Computed values

Compound & Space group & Theory & Result \\
\hline
CuIn₂ & Fm-3m & DFT (r2SCAN) & interband part of Im ε(ω) at a photon energy of 3 eV 6.8; interband part of Im ε(ω) at a photon energy of 5 eV 4.1 \\
Ba2Pd4InBi3 & P-4m2 & r²SCAN+rVV10 & interband part of Im ε(ω) at a photon energy of 0.5 eV 71; interband part of Im ε(ω) at a photon energy of 0.75 eV 40; interband part of Im ε(ω) at a photon energy of 1 eV 21; interband part of Im ε(ω) at a photon energy of 1.25 eV 22; interband part of Im ε(ω) at a photon energy of 1.5 eV 18; interband part of Im ε(ω) at a photon energy of 2 eV 8.1 \\
K₃Nb₈O₂₁ & P6₃/mcm & DFT (r2SCAN) & interband part of Im ε(ω) at a photon energy of 0.5 eV 1.5; interband part of Im ε(ω) at a photon energy of 0.75 eV 0.56; interband part of Im ε(ω) at a photon energy of 1 eV 1.2; interband part of Im ε(ω) at a photon energy of 1.25 eV 0.58; interband part of Im ε(ω) at a photon energy of 1.5 eV 0.45; interband part of Im ε(ω) at a photon energy of 2 eV 0.39 \\
Rh₅Ir₆Zn & Immm & DFT (r2SCAN) & interband part of Im ε(ω) at a photon energy of 0.5 eV 255; interband part of Im ε(ω) at a photon energy of 0.75 eV 159; interband part of Im ε(ω) at a photon energy of 1 eV 109; interband part of Im ε(ω) at a photon energy of 1.25 eV 79; interband part of Im ε(ω) at a photon energy of 1.5 eV 58; interband part of Im ε(ω) at a photon energy of 2 eV 35 \\
BaNi₂Al₃ & Cmcm & DFT (r2SCAN) & interband part of Im ε(ω) at a photon energy of 0.5 eV 70; interband part of Im ε(ω) at a photon energy of 0.75 eV 48; interband part of Im ε(ω) at a photon energy of 1 eV 39; interband part of Im ε(ω) at a photon energy of 1.25 eV 26; interband part of Im ε(ω) at a photon energy of 1.5 eV 19; interband part of Im ε(ω) at a photon energy of 2 eV 15 \\
Ti3PtC & Imma & DFT (r2SCAN) & interband part of Im ε(ω) at a photon energy of 3 eV 17; interband part of Im ε(ω) at a photon energy of 5 eV 12 \\
MnRh₃Zn₄ & P4/mmm & DFT (r2SCAN) & interband part of Im ε(ω) at a photon energy of 0.5 eV 48; interband part of Im ε(ω) at a photon energy of 0.75 eV 33; interband part of Im ε(ω) at a photon energy of 1 eV 28; interband part of Im ε(ω) at a photon energy of 1.25 eV 25; interband part of Im ε(ω) at a photon energy of 1.5 eV 22; interband part of Im ε(ω) at a photon energy of 2 eV 19 \\
Sc₄GeCAs & I4mm & DFT (r2SCAN) & interband part of Im ε(ω) at a photon energy of 3 eV 10; interband part of Im ε(ω) at a photon energy of 5 eV 8.5 \\